Calculated properties

Calculations on AlZn2 (Cmmm) with r2SCAN yield a ρ of 5.81 g/cm³, an energy relative to the most stable decomposition products of 42 meV/atom, a cohesive energy of the solid of 2.13 eV/atom and a density of states at the Fermi energy of 0.28 per eV per atom.

With r2SCAN, we obtain for Ru2TaTb (Fm-3m) a ρ of 13.01 g/cm³, an energy relative to the most stable decomposition products of 90 meV/atom and a density of states at the Fermi energy of 0.17 per eV per atom.